[PET-OMat-S (machine-learned potential)] Ag2CuIn (P3m1), +4.5% shear strain between [11-20] and [0001]: strain energy = 3.803 meV atom⁻¹, τ = 1.473 GPa
[rigid-ion Morse (force field)] SnSi3O8 (C2): average volume per atom = 15 Å³/atom
[GGA-PBEsol] rutile tin dioxide, +3% biaxial (001) strain at constant perpendicular cell length: calculated min. direct gap = 0.621 eV; vs lab value: SnO2 (P42/mnm): band gap 3.6 eV (n-type)
[GGA-PBEsol] CoCuNb (Imma): near-Fermi-level density of states (DOS, window half-width ≈ 0.2 eV) = 1.288 states/eV per atom, spin polarization near the Fermi level = 5.22 %, maximum spin magnetic moment on a single atom = 0.199 μB